Simulation summary

crystal  system  theory  remark  average polar shift of Mg in the a direction [Å]  average polar displacement of Mg along b [Å]  site-averaged Mg polar displacement δc [Å]  P_ion (formal charges) [μC cm⁻²]
B1 MgO with 1 substitutional Be on the Mg sublattice per 16-formula-unit supercell  (111) film at -1% biaxial strain, space group Cm, pseudocubic axes a ≤ b ≤ c  DFT-PBEsol  not checked against measurements; includes local shifts around the defects  0.016  0.016  0.017  10.6
B1 MgO with 2 substitutional Be on the Mg sublattice per 16-formula-unit supercell  single quasirandom P1 structure, (111) thin film at a biaxial misfit strain of +2%, pseudocubic lattice parameters a ≤ b ≤ c  DFT (LDA)  not checked against measurements; includes local shifts around the defects  0.027  0.028  0.014  20.4